crystal	system	functional	remark	result
short-circuited metal-ferroelectric-metal capacitor with (001)-oriented Pca21 Hf0.5Zr0.5O2 and RuAl(110) electrodes	8 cation planes thick, ordered alloy, CsCl-type RuAl strained to fit the film, abrupt single-domain model, polarization counted from cubic fluorite, with 1 O removed for each outermost cation at its top interface, polarized away from the top interface, at the interface that the polarization points away from	r²SCAN+rVV10	not checked against measurements	2D density of Hf(film)···Ru(electrode) close contacts 7.6 per nm²; min. contact length (film Hf to electrode Ru) 2.64 angstrom; ⟨d⟩ of Hf(film)–Ru(electrode) contacts 3.01 angstrom; 2D density of Zr(film)···Ru(electrode) close contacts 7.6 per nm²; min. contact length (film Zr to electrode Ru) 2.69 angstrom; ⟨d⟩ of Zr(film)–Ru(electrode) contacts 3.05 angstrom
a shorted capacitor of polar (Pca21) Hf0.5Zr0.5O2 (111) between Ru(0001) electrodes	6 cation planes thick, ordered alloy, hcp Ru strained to fit the film, single domain, polarization counted from cubic fluorite, with Ga in place of all the outermost cations and 1/2 O removed for each outermost cation at its top interface, polarized toward the top interface, at the interface that the polarization points away from	r²SCAN+rVV10	not checked against measurements; an interface reacted	2D density of Hf(film)···Ru(electrode) close contacts 15.5 per nm²; min. contact length (film Hf to electrode Ru) 3.01 angstrom; ⟨d⟩ of Hf(film)–Ru(electrode) contacts 3.43 angstrom